Simulation summary

compound & space group & functional & result \\
\hline
NaLaScNbO$_6$ & No. 146 & r²SCAN & V/N 13.5 Å^3/atom \\
CdHg3Se2STe & Cm & vdW-DF3-opt1 & V/N 29.7 Å^3/atom \\
CaY2F8 & C2/m & B3LYP & calculated band gap 9.35 eV \\
In$_3$Ga$_2$As$_2$Sb$_3$ & No. 160 & PET-MAD-S 1.6+D3(BJ) (machine-learned potential) & Hill shear modulus 26.21 GPa; E$_{Hill}$ 67.17 GPa; C$_{11}$ 89.82 GPa; C$_{12}$ 33.83 GPa; C$_{13}$ 27.80 GPa; C$_{33}$ 102.1 GPa \\